Computed values

- hydroxyl-terminated monoclinic HfO2 (-111) (terminal OH: 2.3 nm⁻², bridging OH: 2.3 nm⁻², H2O: 2.3 nm⁻²), surface Hf atom (bonded to 6 O, and to O of the adsorbate; 2.0 Å below the adsorbate-free surface's top heavy atom) beside adsorbed atomic O, coverage 0.76 per nm²: HSE06 ΔSCF on r2SCAN+rVV10 geometries (remark: its lab check passed, but had no case like this; less sure for a transition metal in a compound) Hf 4f7/2 CLS relative to the substrate component 0.08 eV